DFT results

formula & system & functional & remark & vibrational frequency below which modes carry 50% of the phonon heat flux [THz] & phonon mean free path Λ corresponding to a normalized cumulative thermal conductivity of 50% [nm] \\
\hline
indium phosphide (InP) & aluminum in an interstitial position, net charge +2, 1 unpaired e⁻, 1E20 defects/cc, temperature 300 K, relaxation-time approx., free-carrier scattering omitted & HSE06 (partly with r2SCAN force constants) + T-matrix and Boltzmann transport & the same calculation in r2SCAN missed its lab check on dopants that give free carriers; the defect's scattering is probably a little low; leaves out scattering by the defect's spin or reorientation & 1.2 & 780 \\
zinc-blende Ge$_{0.5}$Si$_{0.5}$ & chromium in an interstitial position, modeled as ordered, 1 x 10^20 defects per cm^3 of charge +1 and 5 unpaired spins, ignoring phonon scattering by free carriers, within the RTA at 300 K & r2SCAN + T-matrix and Boltzmann transport & this method missed its lab check on dopants that give free carriers; leaves out scattering by the defect's spin or reorientation; the real, disordered material conducts heat much less well & 1.6 & 780 \\
gallium arsenide (GaAs) & titanium substitutional on gallium, 300 K, defect conc. 1E20/cm3, q = -1, 2 unpaired e⁻, relaxation-time approx., excl. free-carrier scattering & HSE06 (partly with r2SCAN force constants) + T-matrix and Boltzmann transport & the same calculation in r2SCAN missed its lab check on dopants that give free carriers; the defect's scattering is probably a little low; leaves out scattering by the defect's spin or reorientation; from a small supercell, whose images affect the defect strongly & 1.6 & 140 \\
zinc-blende BAs & nickel substitutional on boron, BTE-RTA, T = 300 K, q = +1, n$_{def}$ = 1e20 cm⁻³, carrier-phonon scattering not included & r2SCAN + T-matrix and Boltzmann transport & this method missed its lab check on dopants that give free carriers; rough, as its electronic state depends on the k-points & 4.3 & 110 \\